When BiCsF4 in R-3m, no. 166 (at p = 1.5 GPa) is calculated with LDA, the V/N is 18.0 Å3/atom. When CuCa2Ge in Amm2, no. 38 (in the Ca2AgGe lattice) is calculated with PBEsol, the electronic density of states near the Fermi level (within about 0.2 eV) is 0.625 states/eV per atom and the Fermi velocity averaged over the Fermi surface is 3.669 10⁵ m/s.